First-principles data

crystal & space group & case & functional & result & experimental value \\
\hline
CsRbLi6S4 & Cm & - & r2SCAN+rVV10 & density 2.57 g/cm³; energy above competing phases 41 meV/atom; cohesive energy 3.39 eV/atom & - \\
rhombohedral Al₄C₃ & - & - & DFT-r2SCAN & density 2.98 g/cm³; energy above competing phases -220 meV/atom; cohesive energy 5.54 eV/atom & density 2.95 g/cm³ (D71) \\
trigonal BaGeTeO₆ & P312 & - & DFT-r2SCAN & density 5.44 g/cm³; energy above competing phases -55 meV/atom; cohesive energy 4.76 eV/atom & - \\
monoclinic In₂Ga₄O₉ & C2/m & - & DFT-r2SCAN & formation energy -2.00 eV/atom & - \\
monoclinic Bi₂NbSbO₈ & C2 & - & r2SCAN+rVV10 & magnetic moment 0.00 μB/atom & - \\
hexagonal Y₃Sc₂In₃ & P6₃/mcm & - & DFT-r2SCAN & volume 26.8 Å³/atom & - \\
hexagonal Na₆SnSb & P-6m2 & - & r2SCAN, from the Fermi surface & mean plasma frequency 1.82 eV & - \\
orthorhombic CaSiN₂ & Pna2₁ & gap: HSE06, wavelength: 589, thickness: 500 & r2SCAN+rVV10 & calculated Kane energy of the transition across the least direct gap 0.08 eV & - \\